First-principles data

According to DFT (PBE), WGePbO6 in P2 (at 0.5 GPa) has a m_e* of 1.64 m₀.